r²SCAN+U gives a neutral Mn vacancy in Mn3(BO3)2 (Pnnm) a change of the net moment by a vacancy of 7 μB.

DFT-r2SCAN predicts that the neutral V_N defect in Hf2BN (Cmcm, no. 63) has a change of the net moment by a vacancy of 0.00 μB.

DFT-r2SCAN gives the neutral v_C defect in TiV2C3 (C2/m, no. 12) a change of the net moment by a vacancy of 0.00 μB.

DFT-r2SCAN predicts that a neutral Pd vacancy in Gd2PdAl3 (P63/mmc) has a change of the net moment by a vacancy of -0.96 μB.

r²SCAN+U gives the neutral V_O defect in NaCa9Ti9TaSi10O50 (P1, no. 1) a change of the net moment by a vacancy of 0.00 μB.

DFT-r2SCAN gives the neutral V_N defect in ordered Hf0.375Zr0.625N (R-3m, no. 166) a change of the net moment by a vacancy of 0.00 μB.

HSE06+D3 predicts that the neutral V_S defect in Bi3InS6 (R3m, no. 160) has a change of the net moment by a vacancy of 0.00 μB.

DFT-r2SCAN predicts that the neutral V_O defect in Sr2HfO4 (P42/ncm, no. 138) has a change of the net moment by a vacancy of 0.00 μB.

DFT-r2SCAN predicts that the neutral V_Sb defect in PdInSb (P42/mmc, no. 131) has a change of the net moment by a vacancy of 0.00 μB.

DFT-r2SCAN predicts that the neutral V_Cu defect in Y4CuTe3 (Cmcm, no. 63) has a change of the net moment by a vacancy of 1.82 μB.

r²SCAN+rVV10 gives the neutral V_Ag defect in Ag3NbTe4 (P-43m, no. 215) a change of the net moment by a vacancy of 0.00 μB.

DFT-r2SCAN gives a neutral C vacancy in UHfNb2C4 (R3m) a change of the net moment by a vacancy of 0.14 μB.

DFT-r2SCAN gives the neutral V_C defect in Ti2Al4C5 (R-3m, no. 166) a change of the net moment by a vacancy of 0.00 μB.

DFT-r2SCAN predicts that a neutral Cd vacancy in SrCdO2 (Pnma) has a change of the net moment by a vacancy of 1.12 μB.

DFT-r2SCAN predicts that the neutral V_N defect in ε-Co3N has a change of the net moment by a vacancy of 3.65 μB.

r²SCAN+rVV10 gives a neutral Au vacancy in Au3TaTe4 (P-43m) a change of the net moment by a vacancy of 0.00 μB.

r²SCAN+rVV10 predicts that the neutral V_O defect in Sc2(SeO3)(SeO4)(TeO3) (P21/c, no. 14) has a change of the net moment by a vacancy of 0.00 μB.

DFT-PBEsol predicts that a neutral O vacancy in 6H-SrIrO3 (C2/c) has a change of the net moment by a vacancy of 0.00 μB.

r²SCAN+U predicts that the neutral V_Mn defect in PbMn2F6 (P-31m, no. 162) has a change of the net moment by a vacancy of 7 μB.

r²SCAN+rVV10 gives the neutral V_Cd defect in CdInSbTe (R3m, no. 160) a change of the net moment by a vacancy of 0.00 μB.

DFT-r2SCAN predicts that a neutral O vacancy in parakeldyshite (Na2ZrSi2O7) (P-1) has a change of the net moment by a vacancy of 0.00 μB.

DFT-r2SCAN predicts that a neutral Zr vacancy in ZrAu2 (I4/mmm) has a change of the net moment by a vacancy of -2.75 μB.

DFT-r2SCAN gives a neutral O vacancy in Ba2YIrO6 (Fm-3m) a change of the net moment by a vacancy of 0.00 μB.

r²SCAN+rVV10 predicts that the neutral V_S defect in ordered ZnTe0.8S0.2 (I-4, no. 82) has a change of the net moment by a vacancy of 0.00 μB.

DFT-r2SCAN predicts that the neutral V_Bi defect in TlBiS2 (R-3m, no. 166) has a change of the net moment by a vacancy of 0.00 μB.

DFT-r2SCAN predicts that a neutral O vacancy in M-type GdTaO4 (C2/c) has a change of the net moment by a vacancy of 0.00 μB.

DFT-r2SCAN predicts that the neutral V_Ag defect in Ag2MgGeTe4 (I-42m, no. 121) has a change of the net moment by a vacancy of 0.00 μB.

DFT-r2SCAN predicts that the neutral V_O defect in Nd2HgO4 (C2/m, no. 12) (remark: 4f moments left out) has a change of the net moment by a vacancy of 0.00 μB.

DFT-r2SCAN gives the neutral V_N defect in InTi3N2 (P63/mmc, no. 194) a change of the net moment by a vacancy of 0.00 μB.

r²SCAN+U gives a neutral O vacancy in KFePO4 (P21/c) a change of the net moment by a vacancy of 0.00 μB.

DFT-r2SCAN predicts that a neutral Nb vacancy in NaNb3O8 (Ibam) has a change of the net moment by a vacancy of 1 μB.

DFT-r2SCAN predicts that the neutral V_Mn defect in TaMnGe (P-62m, no. 189) has a change of the net moment by a vacancy of 3.27 μB.